Calculated properties

Compound, Space group, Method, Shear elastic modulus [GPa], Young's modulus E [GPa]
tantalum niobium boride Ta2NbB4, Immm, r2SCAN meta-GGA, 224, 538
GaSiO3, C2/c, r2SCAN meta-GGA, 62, 161
ZnGaPS, Pmn21, r2SCAN meta-GGA, 45, 115
double perovskite Ba2CoReO6, -, r²SCAN+U, 63, 165
LiInO2, I41/amd, r2SCAN meta-GGA, 61, 155
strontium palladium phosphide Sr3Pd2P3, Cmcm, r2SCAN meta-GGA, 40, 100
nickel copper boride Ni2CuB, C2/m, r2SCAN meta-GGA, 72, 194
MnSn3, P-1, r2SCAN meta-GGA, 17, 45
Bi4SeS2, R-3m, r²SCAN+rVV10, 17, 45
Mg2(BO3)F, Pnma, GGA-PBEsol, 59, 153
Dy-Ni-In compound DyNi2In, Pmma, r²SCAN+rVV10, 51, 132
Li-Cu-In compound Li6CuIn12, R-3, r²SCAN+rVV10, 10, 29